First-principles data

[G0W0@r²SCAN] monoclinic Cl1 In1 S3 Zr1 (P2_1/m, #11), start: r²SCAN: lowest direct r2SCAN+G0W0 bandgap = 2.42 eV, smallest vertical gap minus band gap by single-shot GW on r2SCAN orbitals = 0.00 eV
[G0W0@r²SCAN] orthorhombic calcium metatantalate (CaTa2O6) (Pnma, #62), start: r²SCAN: lowest direct r2SCAN+G0W0 bandgap = 5.56 eV, smallest vertical gap minus band gap by single-shot GW on r2SCAN orbitals = 0.00 eV
[G0W0@r²SCAN] Mg2Pt3O8 (R-3m): lowest direct r2SCAN+G0W0 bandgap = 3.65 eV, smallest vertical gap minus band gap by single-shot GW on r2SCAN orbitals = 0.10 eV
[G0W0@r²SCAN] cubic O6 Sb1 Sc1 Sr2 (Fm-3m, #225), start: r²SCAN: lowest direct r2SCAN+G0W0 bandgap = 6.59 eV, smallest vertical gap minus band gap by single-shot GW on r2SCAN orbitals = 0.00 eV